Simulation summary

gaseous IrCl3 / ωB97M-V//ωB97X-D3(BJ) (remark: strong spin-orbit coupling is left out) / E(singlet) − E(triplet) 14.1 kJ/mol
gaseous Ru(C6H6) / PW6B95-D3(BJ)//ωB97X-V (remark: the singlet is spin-contaminated, so the true gap may be twice this) / E(singlet) − E(triplet) 31.0 kJ/mol
gaseous MoCl4 / PW6B95-D3(BJ)//ωB97X-D3(BJ) (remark: the singlet is spin-contaminated, so the true gap may be twice this) / E(singlet) − E(triplet) 32.3 kJ/mol
gaseous Mo(HCOO)(OH)F2 / ωB97M-V//ωB97X-D3(BJ) (remark: the singlet is spin-contaminated, so the true gap may be twice this) / E(singlet) − E(triplet) 35.9 kJ/mol